Simulation summary

Within HSE06 on r2SCAN+rVV10 geometries, a free-standing (100) film of 6 cation layers cut from polar orthorhombic (Pca21) HfO2 (polar axis c, with 1 × (O added as a peroxide) on each face per 25 Å² cell) (remark: not checked against measurements; the k-mesh can miss a band edge) is found to have an electron affinity (from the bulk band edge, mean of both faces) of 2.44 eV. A vacancy–H defect pair (V<sub>N</sub>–H<sub>i</sub>) in β-silicon nitride (charge +2, Cs symmetry, local vibrational mode: the only one) was studied in HSE06 at r2SCAN's lattice, where its harmonic wavenumber equals 1213 cm-1. interstitial O in amorphous In-Ga-Zn oxide (In:Ga:Zn = 1:1:2) (at a site where it rests at charge 0 as a peroxide ion, with O bonded to Zn at 2.01 Å, In at 2.17 Å, and O bonded to Zn at 1.97 Å, In at 2.29 Å) was studied in DD-PBE0 (remark: a learned potential made the glass; not checked against measurements, and a related check on crystals missed; a single hole may be bound too weakly; one site in one model; includes a lasting rearrangement of the glass), where its effective correlation energy U equals -0.69 eV. Al(N(CH<sub>3</sub>)<sub>2</sub>)Cl* → AlCl* + N(CH<sub>3</sub>)<sub>2</sub>* on the Al-terminated Al<sub>3</sub>Ti(110) surface was studied in harmonic transition-state theory on r2SCAN+rVV10//rev-vdW-DF2 (remark: the same calculation in rev-vdW-DF2 missed its lab check on barriers), where its log10 of the forward rate constant in s⁻¹ (200 °C) equals 2.5, its log10 of the forward rate constant in s⁻¹ (300 °C) equals 4.4, its log10 of the forward rate constant in s⁻¹ (400 °C) equals 5.8 and its log10 of the backward rate constant in s⁻¹ (300 °C, per site at unit coverages) equals 8.1. Within harmonic transition-state theory on RPBE//rev-vdW-DF2, the reaction Co(CH3CH(CH2)CH3)Cl* → Co(CH3C(CH2)CH3)Cl* + H* on Al/Co-terminated CoAl(110) (remark: the program warned about an electronic state; the barrier may be too low, as DFT didn't follow the whole path; the saddle is mainly another motion than the bond's breaking) is found to have a log10 of the forward rate constant in s⁻¹ (200 °C) of 10.9, a log10 of the forward rate constant in s⁻¹ (300 °C) of 11.3 and a log10 of the forward rate constant in s⁻¹ (400 °C) of 11.6. Within RPBE//rev-vdW-DF2, B–Cl bond scission of BCl* to B* + Cl* over Co(0001) (remark: not checked against measurements) is found to have a reaction energy (each species adsorbed separately) of 0.59 eV. Within transition-state theory on rev-vdW-DF2//r2SCAN+rVV10, the reaction SiMe3(NMe2) → SiMe3* + NMe2* (SiMe3(NMe2) = (dimethylamino)trimethylsilane) on a-Ta<sub>2</sub>O<sub>5</sub> with an OH site density of 4.7 sites/nm² (1.27 nm² cell, gas at 10 Pa) (remark: this method missed its lab check on sticking probabilities; one patch of a glass that a learned potential made; the slab has a lower form; with estimated vibrations) is found to have a log10 of the rate constant of the reaction from the adsorbed state in s⁻¹ (250 °C) of 6.9. the gas-phase dissociation HfCl(NMe2)2⁻ → Hf(NMe2)2⁻ + Cl was studied in ωB97M-V//ωB97X-D3(BJ) (remark: not checked against measurements), where its dissociation energy at 0 K equals 5.69 eV. Within PBEsol on HSE06 geometries, an Y atom occupying a Si lattice site (Y<sub>Si</sub>) in low quartz (silicon dioxide) (charge +1, spin 1, about C1 symmetry, nucleus: Y with 7 O at 1.99 to 2.74 Å, part of the defect, 3.24 Å from the atom with the most spin) (remark: a lower, rearranged state exists; the isotropic part lacks core polarization) is found to have an isotropic ⁸⁹Y hyperfine coupling a of 3.23 MHz and an axial ⁸⁹Y hyperfine coupling b (A∥ = a + 2b) of -0.07 MHz. Within rev-vdW-DF2, the reaction Ni(CH3N(CH2)CH2CH(CH3)O)(dmap)* → Ni(dmap)* + CH3N(CH2)CH2CH(CH3)O* on Ni-terminated δ-Ni2Si(100) (axes b < a < c) (dmap: 1-dimethylamino-2-propoxide) (remark: the saddle has no imaginary mode on a rigid slab) is found to have a Ni-O distance in the transition state (breaking bond) of 2.19 Å, a net Bader charge on the adsorbate in the transition state of -1.04 e and a zero-point correction to the forward barrier of -0.01 eV. Within DD-r2SCAN, a N atom occupying a P lattice site (N<sub>P</sub>) in GaP (gallium(III) phosphide) (in its lowest form at each charge) (remark: not checked against measurements) is found to have an isotropic principal value of the elastic dipole (positive if it expands the crystal) (charge 0) of -12.4 eV. the gas-phase dissociative electron attachment e⁻ + MoCl3(OtBu) → MoCl2(OtBu)⁻ + Cl was studied in B2GP-PLYP-D3(BJ)//ωB97X-D3(BJ) (remark: not checked against measurements), where its thermochemical threshold energy at 0 K equals 1.98 eV. A surface Ru atom (bonded to 9 Ru, and to C and Ru of the adsorbate; 0.2 Å above the adsorbate-free surface's top heavy atom; one of 2 alike) beside reacted RuCpEt(CO)2 (split into C8H10ORu (on Ru) and CO (on Ru)) on clean Ru(0001) surface (coverage 0.99 per nm²) was studied in r2SCAN+rVV10 (remark: other products may be lower), where its shortest bond length Ru-Ru equals 2.61 Å, its longest bond length Ru-Ru equals 2.81 Å, its bond length Ru-C (to the adsorbate) equals 2.05 Å and its bond length Ru-Ru (to the adsorbate) equals 2.79 Å. Within rev-vdW-DF2, the reaction Ir(acac)(CO)2* → Ir(acac)(CO)* + CO* on Ir(211) (acac: acetylacetonate) (remark: this method puts whole depositions too far uphill) is found to have a reaction energy (each species adsorbed separately) of -0.58 eV. Within HSE, a V_O filled by two H in amorphous In-Zn-O, In:Zn = 2:1 (remark: a learned potential made the glass; not checked against measurements; in r2SCAN it would probably ionise first at some sites) is found to have a standard deviation over sites of the lowest single-hop barrier (charge 0, H moves among the metals) of 0.50 eV. Within PBEsol ΔSCF on r2SCAN geometries, an N atom (bonded to 6 Ti at 2.11 to 2.23 Å; 2.2 Å into the electrode from the electrode's outer plane) in a stack of TiN(001)–amorphous ZrO<sub>2</sub>–TiN(001) junction with O added at an areal density of 5.2 nm⁻² (remark: atoms' shifts narrowly missed their lab check; one small model of the interface) is found to have a core-level N 1s binding energy (from the Fermi level, calibrated to one measured line) of 397.17 eV, a core-level N 1s binding-energy shift (relative to the mean line inside the electrode) of -0.32 eV, an initial-state part of the N 1s shift (relative to the mean line inside the electrode) of -0.26 eV and a final-state (screening) part of the N 1s shift (relative to the mean line inside the electrode) of -0.06 eV. Within RPBE//rev-vdW-DF2, the reaction Mo(C6H6)2* → Mo(cyclo[CCHCHCHCHCH])(C6H6)* + H* on Mo(110) precovered with 4.6 NH per nm² (1.75 nm² cell) (remark: any barrier to entering the layer is left out) is found to have an energy of the transition state relative to the gas-phase reactant of 1.43 eV. Within HSE06 (partly with r2SCAN force constants) + T-matrix and Boltzmann transport, a B atom occupying an As lattice site (B<sub>As</sub>) in InAs (indium(III) arsenide) (charge -2, no free-carrier scattering, 1e20 defects/cm³) (remark: the same calculation in r2SCAN missed its lab check on dopants that give free carriers; the defect's scattering is probably a little low) is found to have a lattice thermal conductivity at 200 K of 30.8 W/(m K), a lattice thermal conductivity at 400 K of 15.5 W/(m K) and a lattice thermal conductivity at 600 K of 9.98 W/(m K). An O atom (neighbours In at 2.14 Å (which has 5 O), In at 2.17 Å (5 O), In at 2.22 Å (5 O), In at 2.31 Å (6 O); 2.76 Å from the defect) at an O vacancy holding one H (charge +1; as H on metal; the missing O was bonded to 2 In and 1 Ga; nearest metals Ga at 2.0 Å, In at 2.4 Å, In at 2.7 Å, In at 3.1 Å and In at 3.3 Å) in In-Ga-Zn oxide (amorphous, 10:1:1 metal atomic ratio) was studied in LAK ΔSCF on r2SCAN geometries (remark: not checked against measurements; a learned potential made the glass; without the cell's charged background, about 0.2 eV higher per unit of positive charge), where its core-level O 1s binding-energy shift (relative to its element's mean in the defect-free film) equals 0.24 eV. the gas-phase dissociative ionization e⁻ + Sn(OtBu) → Sn + OtBu⁺ (rearranged) + 2 e⁻ was studied in PBE0-D3(BJ)//ωB97X-D3(BJ) (remark: not checked against measurements; an atom's spin-orbit lowering may be too small), where its thermochemical threshold energy at 0 K equals 9.03 eV. a threefold-coordinated Si atom (two Si neighbors, one Ge neighbor, one dangling bond) near the interface of nitrided SiO<sub>2</sub> on Si<sub>0.75</sub>Ge<sub>0.25</sub>(110) strained to the in-plane lattice constant of Si (0.9 Å into the Si0.75Ge0.25 from interface 2, total charge 0, reaction: Si• + H2 → Si-H + H) was studied in RPBE + transition-state theory with a kT/h prefactor (remark: one path at one site in one model; the released atom ends up bonded, not free; the same calculation in HSE06 missed its lab check), where its log10 of the zero-point-corrected forward rate per second (at 125 °C) equals 1.9, its log10 of the zero-point-corrected forward rate per second (at 400 °C) equals 6.6, its log10 of the zero-point-corrected reverse rate per second (at 125 °C) equals 8.9 and its log10 of the zero-point-corrected reverse rate per second (at 400 °C) equals 10.8. a single Mo atom adsorbed at a close-packed step of Ta(110) was studied in transition-state theory on RPBE with PBEsol's prefactor (remark: the same calculation in r2SCAN+rVV10 missed its lab check on barriers), where its rate per path of hopping on the terrace (25 °C) equals 900 s⁻¹, its rate per path of hopping on the terrace (100 °C) equals 70000 s⁻¹, its rate per path of hopping on the terrace (250 °C) equals 9.9e+06 s⁻¹ and its rate per path of hopping on the terrace (400 °C) equals 1.6e+08 s⁻¹. the gas-phase reaction Mo(OEt)5 → MoH(OEt)4 + MeCHO was studied in ωB97M(2)//PBE0-D3(BJ) (remark: not checked against measurements; the saddle lies below the separated products), where its activation enthalpy at 298 K (one step) equals 176.2 kJ/mol. Within r2SCAN + harmonic transition-state theory, an O vacancy near the interface of amorphous HfO2 on amorphous In2O3 (2.4 Å into the amorphous In2O3 from interface 1, total charge +2, reaction: H in the O vacancy + H on a nearby anion → the vacancy + H2) (remark: one path at one site in one model; may include a change elsewhere in the stack; the reactants have a lower arrangement; only H's modes are counted, with one too many at the saddle; no tunnelling; not checked against measurements) is found to have a kinetic isotope effect on the forward rate, hydrogen over deuterium (at 125 °C) of 1.2 and a kinetic isotope effect on the forward rate, hydrogen over deuterium (at 400 °C) of 1.0.